Crystal & Symmetry & experimental value & Theory & Result \\
\hline
ThCu5Sb3 & P21/m & - & r²SCAN+rVV10 & density 8.68 g/cm³; energy above competing phases 104 meV/atom; cohesive energy 4.15 eV/atom; states at Fermi level 0.26 per eV per atom \\
Co3Si5 & C2/m & - & DFT (r2SCAN) & density 5.53 g/cm³; energy above competing phases 16 meV/atom; cohesive energy 5.09 eV/atom; states at Fermi level 0.18 per eV per atom \\
CoMnO3 & R-3 & - & r²SCAN+U & density 5.55 g/cm³ \\
ZrGeO4 (zirconium orthogermanate) & I41/a & - & DFT (r2SCAN) & density 6.02 g/cm³; energy above competing phases -15 meV/atom; cohesive energy 6.29 eV/atom \\
CuSnP & C2/m & - & r²SCAN+rVV10 & density 5.75 g/cm³; energy above competing phases 100 meV/atom; cohesive energy 3.71 eV/atom; states at Fermi level 0.08 per eV per atom \\
CuMgCrTe3 & R3m & - & r²SCAN+rVV10 & density 5.94 g/cm³; energy above competing phases 104 meV/atom; cohesive energy 3.33 eV/atom; states at Fermi level 0.23 per eV per atom \\
FeVO4 (iron(III) vanadate) & P-421m & FeVO4 (P-1): density = 3.68 g/cm³ & r²SCAN+U & density 4.73 g/cm³; energy above competing phases 83 meV/atom \\
La4NiSb5 & P-4m2 & - & r²SCAN+rVV10 & density 6.67 g/cm³; energy above competing phases 84 meV/atom; cohesive energy 4.77 eV/atom; states at Fermi level 0.44 per eV per atom \\